Formula  Symmetry  Method  Remark  ΔE_mix vs. P3m1 TiSi₃O₈ and P3m1 TiSn₃O₈ [meV atom⁻¹]
TiSnSi₂O₈  P3m1  rigid-ion Morse (force field)  doubtful: the cell and its end members may not have kept one structure  2.716